Relaxed structures from a DFT study of Zn on Ga's site next to Zn on Ga's site in GaP (F-43m)

They can include metastable forms, forms that only their symmetry keeps from distorting, and reference structures, such as a clean host or a free molecule. Many lattices were held, and may come from another functional. Learned potentials proposed many of the starting structures, and made any amorphous part.

A supercell with the defect (106 Ga, 108 P and 2 Zn atoms, charge -1, net moment 1 μB), relaxed in HSE06:
216
Lattice="0 0 16.3558 0 16.3559 0 -16.3559 0 0" pbc="T T T"
Ga -13.611 2.728 0.019
Ga -8.179 2.724 0.002
Ga -10.897 5.457 0.005
Ga -13.629 8.176 0.001
Ga -8.175 8.179 0.001
Ga -10.902 10.901 0
Ga 0 10.908 -0.001
Ga -2.715 13.635 0.007
P -1.342 14.978 1.34
P -14.977 1.369 1.357
P -9.535 1.362 1.371
P -4.076 1.362 1.353
P -12.256 4.109 1.374
P -6.811 4.088 1.364
P -1.358 4.08 1.358
P -14.992 6.813 1.364
P -9.533 6.82 1.367
P -4.088 6.813 1.363
P -12.264 9.537 1.366
P -6.814 9.542 1.364
P -1.363 9.539 1.363
P -14.99 12.257 1.37
P -9.542 12.268 1.363
P -4.092 12.262 1.359
P -12.273 14.993 1.356
P -6.814 14.994 1.361
Ga -13.634 0.023 2.711
Ga -8.175 0.002 2.727
Ga -16.323 2.721 2.711
Ga -10.903 2.729 2.727
Ga -5.442 2.72 2.718
Ga -8.174 5.45 2.727
Ga -2.718 5.445 2.718
Ga -13.625 5.458 2.733
Ga -16.354 8.177 2.725
Ga -10.9 8.179 2.729
Ga -5.449 8.178 2.724
Ga -13.63 10.901 2.728
Ga -8.178 10.909 2.724
Ga -2.724 10.908 2.724
Ga -10.913 13.639 2.717
Ga -5.448 13.633 2.721
Ga -0.008 13.636 2.713
Ga -2.698 16.346 2.698
P -12.259 1.362 4.094
P -6.81 1.363 4.089
P -1.353 1.362 4.075
P -14.99 4.097 4.095
P -9.537 4.09 4.092
P -4.085 4.087 4.085
P -12.262 6.82 4.096
P -6.812 6.815 4.09
P -1.363 6.813 4.087
P -14.992 9.538 4.092
P -9.538 9.545 4.091
P -4.088 9.542 4.088
P -12.266 12.268 4.088
P -6.813 12.27 4.088
P -1.36 12.263 4.091
P -14.99 14.995 4.079
P -9.542 14.993 4.088
P -4.081 14.995 4.081
Ga -16.352 -0.001 5.443
Ga -5.447 0.002 5.447
Ga -2.718 2.72 5.442
Ga -5.449 5.449 5.449
Ga -2.725 8.178 5.45
Ga -13.634 13.635 5.446
Ga -8.18 13.633 5.45
Ga -2.721 13.633 5.447
Ga -10.903 0.001 5.454
Ga -13.628 2.725 5.45
Ga -8.177 2.725 5.453
Ga -10.903 5.45 5.455
Ga -16.354 5.453 5.453
Ga -13.629 8.18 5.454
Ga -8.177 8.179 5.452
Ga -10.905 10.909 5.452
Ga -5.451 10.907 5.45
Ga 0.001 10.904 5.453
P -14.993 1.362 6.815
P -9.541 1.363 6.819
P -4.088 1.363 6.81
P -12.266 4.087 6.819
P -6.815 4.088 6.815
P -1.363 4.087 6.811
P -14.992 6.819 6.815
P -9.54 6.815 6.817
P -4.09 6.814 6.813
P -12.265 9.542 6.815
P -6.815 9.543 6.815
P -1.364 9.541 6.814
P -14.993 12.269 6.814
P -9.541 12.269 6.816
P -4.089 12.269 6.813
P -12.269 14.994 6.816
P -6.815 14.993 6.815
P -1.361 14.994 6.813
Ga -13.634 -0.001 8.186
Ga -8.182 0.002 8.182
Ga -2.727 0.001 8.175
Ga -10.912 2.72 8.188
Ga -5.453 2.724 8.177
Ga -0.002 2.724 8.179
Ga -8.18 5.449 8.18
Ga -2.727 5.448 8.175
Ga -13.632 5.453 8.177
Ga -10.905 8.178 8.18
Ga -5.453 8.178 8.177
Ga -0.002 8.178 8.175
Ga -13.632 10.904 8.176
Ga -8.179 10.907 8.179
Ga -2.725 10.908 8.177
Ga -16.352 13.635 8.183
Ga -10.909 13.633 8.181
Ga -5.45 13.633 8.179
P -6.82 1.363 9.541
P -1.37 1.362 9.536
P -14.995 4.096 9.535
P -9.545 4.086 9.544
P -4.092 4.089 9.538
P -12.267 6.813 9.542
P -6.817 6.814 9.54
P -1.367 6.818 9.534
P -14.993 9.537 9.537
P -9.541 9.541 9.541
P -4.091 9.543 9.538
P -12.27 12.262 9.537
P -6.816 12.269 9.541
P -1.364 12.267 9.54
P -14.997 14.994 9.55
P -9.549 14.994 9.549
P -4.088 14.993 9.541
P -12.277 1.362 9.554
Ga -16.351 0.022 10.919
Ga -5.454 0.001 10.903
Ga -13.662 2.72 10.92
Ga -8.188 2.72 10.912
Ga -2.726 2.728 10.904
Ga -10.912 5.445 10.912
Ga -5.455 5.448 10.903
Ga -0.005 5.455 10.898
Ga -13.632 8.176 10.905
Ga -8.18 8.177 10.905
Ga -2.73 8.176 10.9
Ga -10.906 10.907 10.905
Ga -5.452 10.907 10.904
Ga -0.001 10.9 10.901
Ga -13.622 13.635 10.914
Ga -8.182 13.633 10.908
Ga -2.717 13.638 10.912
Ga -10.932 16.345 10.931
P -15.008 1.367 12.273
P -9.555 1.362 12.277
P -4.094 1.361 12.26
P -12.272 4.08 12.272
P -6.819 4.087 12.267
P -1.372 4.107 12.258
P -14.993 6.812 12.266
P -9.542 6.813 12.267
P -4.096 6.818 12.263
P -12.267 9.539 12.266
P -6.816 9.541 12.265
P -1.367 9.535 12.263
P -14.996 12.255 12.258
P -9.538 12.262 12.269
P -4.089 12.267 12.266
P -12.29 14.977 12.288
P -6.816 14.994 12.269
P -1.357 14.992 12.272
Zn -13.647 0.039 13.648
Ga -8.186 -0.001 13.634
Ga -2.711 0.022 13.634
Ga -5.45 2.724 13.628
Ga -0.017 2.725 13.613
Ga -13.635 5.442 13.636
Ga -8.177 5.453 13.632
Ga -2.732 5.455 13.625
Ga -10.905 8.177 13.632
Ga -5.454 8.178 13.628
Ga -0.001 8.175 13.629
Ga -13.631 10.907 13.63
Ga -8.177 10.904 13.63
Ga -2.728 10.9 13.628
Ga -16.339 13.631 13.645
Ga -10.915 13.635 13.621
Ga -5.447 13.635 13.633
Ga -10.92 2.72 13.662
P -12.274 1.368 15.009
P -6.815 1.362 14.993
P -1.357 1.367 14.979
P -14.993 4.077 14.994
P -9.535 4.096 14.996
P -4.095 4.096 14.991
P -12.266 6.813 14.993
P -6.815 6.818 14.993
P -1.363 6.812 14.992
P -14.993 9.538 14.992
P -9.538 9.538 14.993
P -4.093 9.537 14.992
P -12.259 12.256 14.995
P -6.816 12.269 14.992
P -1.371 12.256 14.989
P -14.993 14.951 14.993
P -9.551 14.995 14.996
P -4.08 14.995 14.989
Zn -16.335 0.039 16.337
Ga -2.71 2.72 16.324
Ga -13.646 13.631 16.339
Ga -10.919 0.022 16.352
Ga -5.444 -0.001 16.352
Ga -16.35 5.442 16.351
Ga -5.453 5.453 16.353
Ga -2.725 8.176 16.354
Ga -5.453 10.904 16.353
Ga -8.184 13.635 16.352
